{"formula": "Mo₃S₂Te₄", "sg": "P3m1, no. 156", "case": "external pressure of 4.5 GPa", "xc": "PET-OMAD-S+D3(BJ) (machine-learned potential)", "volume per atom [Å³/atom]": 19.9}